DFT results

Q: What does GGA-PBEsol give for a film, in (11-20) orientation, of LaTaSi3 (slab thickness of about 9 Å, indexed in the ordered cell, Si atoms nearest the surface replaced with Sn)?
A: The mean distance to the nearest neighbour is 2.630 Å, the height between the outermost atoms is 9.538 Å and the distance from a replaced site to the nearest atom of the rest of the film is 2.764 Å.

Q: What does r²SCAN give for the BaAu2VSe4 (010) surface (I222, orthorhombic) (thickness t = 7.8 Å)?
A: The mean distance to the nearest neighbour is 2.505 Å, the distance between the film's outermost nuclei is 7.069 Å and the shortest distance between two atoms is 2.353 Å.

Q: What does r²SCAN give for the Zr2AgAl (100) surface (I4/mmm, tetragonal) (thickness t = 6.4 Å)?
A: The mean distance to the nearest neighbour is 2.935 Å, the distance between the film's outermost nuclei is 4.301 Å and the shortest distance between two atoms is 2.901 Å.

Q: What does r²SCAN give for the RuIr8 (110) surface (I4/mmm, tetragonal) (thickness t = 5.7 Å)?
A: The mean distance to the nearest neighbour is 2.634 Å, the distance between the film's outermost nuclei is 3.650 Å and the shortest distance between two atoms is 2.623 Å.

Q: What does r²SCAN give for the (001) surface of K2NbCl2Br4 (C2/m) (11.8 Å film)?
A: The mean distance to the nearest neighbour is 2.671 Å, the distance between the film's outermost nuclei is 9.087 Å and the shortest distance between two atoms is 2.389 Å.

Q: What does r²SCAN give for the SrPtCuAl5 (010) surface (Imm2, orthorhombic) (thickness t = 7.3 Å)?
A: The mean distance to the nearest neighbour is 2.541 Å, the distance between the film's outermost nuclei is 6.085 Å and the shortest distance between two atoms is 2.334 Å.

Task: estimate the r²SCAN result for the Fe2Si (10-10) surface (P-62m, hexagonal) (thickness t = 5.6 Å).
Answer: mean distance to the nearest neighbour 2.360 Å, distance between the film's outermost nuclei 3.971 Å and shortest distance between two atoms 2.278 Å

Q: What does GGA-PBEsol give for the CoPtPdNi (100) surface (I-4m2, tetragonal) (thickness t = 5.6 Å)?
A: The mean distance to the nearest neighbour is 2.548 Å, the distance between the film's outermost nuclei is 3.825 Å and the shortest distance between two atoms is 2.505 Å.

Task: estimate the r²SCAN+D3(BJ) result for a nanosheet of HfZrTaS6 (P312, trigonal) (1-layer-thick film).
Answer: mean distance to the nearest neighbour 2.492 Å, height between the outermost atoms 2.951 Å and lattice constant a 6.148 Å

Q: What does r²SCAN give for the V5MoFe4 (110) surface (P4/mmm, tetragonal) (thickness t = 8.2 Å) (remark: doubtful)?
A: The mean distance to the nearest neighbour is 2.503 Å, the distance between the film's outermost nuclei is 6.583 Å and the shortest distance between two atoms is 2.464 Å.

Task: estimate the r²SCAN result for the (10-10) surface of SrCu3Si2 (P63/mmc) (3.5 Å film).
Answer: mean distance to the nearest neighbour 2.433 Å, distance between the film's outermost nuclei 2.491 Å and shortest distance between two atoms 2.295 Å

Q: What does GGA-PBEsol give for a film, in (0001) orientation, of Al (~14 Å thick, outermost Al replaced by Ag)?
A: The mean distance to the nearest neighbour is 2.786 Å, the height between the outermost atoms is 11.54 Å and the distance from a replaced site to the nearest atom of the rest of the film is 2.764 Å.